| compound | case | method | remark | result |
|---|---|---|---|---|
| amorphous In-Ga-Zn oxide (In:Ga:Zn = 1:2:1) | Ga atom (bonded to 4 O; 2.84 Å from the defect) at an O vacancy (charge +2; the missing O was bonded to 1 In, 2 Ga and 1 Zn; nearest metals Ga at 2.4 Å, Zn at 2.5 Å, In at 2.5 Å, Ga at 2.8 Å and Ga at 3.6 Å) | HSE06 on r²SCAN geometries | such values missed their lab check; a learned potential made the glass | C_Q (e²qQ/h) of ⁷¹Ga 17.6 MHz |
| amorphous InGaZnO4 | Ga atom (bonded to 4 O at 1.80 to 1.90 Å), pristine structure from quench run 8 | LAK on r²SCAN geometries | such values missed their lab check; a learned potential made the glass | C_Q (e²qQ/h) of ⁷¹Ga 22.6 MHz |
| amorphous InGaZnO_x (In/Ga/Zn molar ratio 1/3/2) | Ga atom (bonded to 4 O at 1.85 to 1.88 Å) (the lower in coupling of 2 such), pristine structure from quench run 7 | HSE06 on r²SCAN geometries | such values missed their lab check; a learned potential made the glass | C_Q (e²qQ/h) of ⁷¹Ga -15.3 MHz |
| amorphous InGaZnO_x (In/Ga/Zn molar ratio 2/3/1) | Ga atom (with a share of the trapped electrons; neighbours O at 1.88, 1.89, 1.96 and 2.02 Å; nearest metal In at 2.63 Å; 1.99 Å from the defect) at an O vacancy (charge 0; the missing O was bonded to 1 In and 2 Ga; nearest metals In at 1.4 Å, Ga at 2.0 Å, Ga at 2.5 Å, Zn at 3.5 Å and Ga at 3.5 Å) | HSE06 on r²SCAN geometries | such values missed their lab check; a learned potential made the glass; the sign means little, as η is near 1 | C_Q (e²qQ/h) of ⁷¹Ga 11.6 MHz; ηQ 0.94 |